Heusler LuPd2In (space group Fm-3m); r2SCAN; enthalpy of formation: -0.89 eV atom⁻¹
LaRhGa (space group Pnma); r2SCAN; enthalpy of formation: -0.88 eV atom⁻¹
Bi4ThNa (space group Cmcm); r²SCAN+rVV10; enthalpy of formation: -0.43 eV atom⁻¹
LaBaNa3O4 (space group C2/m); r2SCAN; enthalpy of formation: -2.32 eV atom⁻¹
ZnSbO2Br (space group Cmcm); r²SCAN+D4; enthalpy of formation: -1.32 eV atom⁻¹
Hf2NiS6 (space group P-3m1); r²SCAN+rVV10; enthalpy of formation: -1.27 eV atom⁻¹
Al20Mg2Ca (space group Cmcm); r2SCAN; enthalpy of formation: -0.01 eV atom⁻¹
α-GeTe (space group R3m); r2SCAN; enthalpy of formation: -0.03 eV atom⁻¹ [experiment: formation enthalpy = -7.8 kcal/mol (298 K)]